formula; symmetry; case; measured; method; remark; calculated bandgap energy [eV]
Pd3Bi; Pmma, No. 51; -; -; HSE; -; 0.0
Zr4Ta2Si4C; C2/m; -; -; BEEF-vdW; -; 0.0
InSiTe3; C2/m, No. 12; -; -; rVV10; -; 0.3
Ti3Ta2Ru4Co; P4mm; (110) surface, 4.3 Å film; -; GGA-PBEsol; -; 0.0
Mg5In6Ga; Immm, No. 71; -; -; HSE; -; 0.0
Ag4Al5; P-1, No. 2; (010) facet, 8.5 Å thick film; -; r²SCAN; -; 0.0
ZrSnTe4; Imma, No. 74; (110) facet, 8.4 Å thick film; -; HSEsol; -; 0.2
Ti3Cu2Al4; C2/m, No. 12; (001) facet, 6.8 Å thick film; -; HSE; -; 0.0
Co2PtNi2; C2/m, No. 12; (001) facet, 4.0 Å thick film; -; HSEsol; -; 0.0
Hf2Te; C2/m, No. 12; (100) facet, 15.1 Å thick film; -; HSE; -; 0.0
Ge4S2SeTe; P2_1/m, No. 11; (010) facet, 9.8 Å thick film; -; GGA-PBEsol; -; 0.5
Ba3Sc2Bi4; C2/m, No. 12; (010) facet, 4.9 Å thick film; -; HSE; -; 1.3
strontium trisulfide; -; (100) slab, t ≈ 13 Å, outermost S atoms replaced with Te; -; sX-LDA; -; 1.6
CuC3NH4I; P-1, No. 2; 2D slab, 1L; -; DFT-LDA; -; 0.8
CdZn2Te3; Cmc2_1, No. 36; (100) facet, 19.7 Å thick film; -; GGA-PBEsol; -; 1.4
FeCoNi3; Cmcm, No. 63; -; -; HSE; -; 0.0
Ca2Ir2In; -; (100) film, about 10 Å thick (on the ordered crystal's own axes); -; DFT-LDA; -; 0.0
Au3Sn2Sb; C2/c, No. 15; (110) facet, 13.1 Å thick film; -; HSE; -; 0.0
LaIrPtSi2; P4/nmm, No. 129; (100) facet, 4.2 Å thick film; -; N12-SX; -; 0.0
Tl2MnSiSe4; I-42m, No. 121; (100) facet, 7.9 Å thick film; -; vdW-DF-cx; not the ground state; 0.4
PdNi4; I4/m, No. 87; -; -; HSE03; -; 0.0
wurtzite cadmium selenide; -; (10-10) facet, 3.7 Å thick film; bulk CdSe (P63mc): band gap = 1.7 eV (bulk); GGA-PBEsol; -; 1.7
Y2CF2; -; (11-20) slab, film thickness ~7 Å, plane indexed on the ordered lattice; -; HSEsol; -; 1.9
HgIn2PbBr4; C2/m, No. 12; -; -; HSE; -; 1.6